Mg3CdF8 [P2/m] was studied in SevenNet-l3i5 (machine-learned potential), where its total energy with respect to the Pmmm-ordered phase equals -11.86 meV atom⁻¹.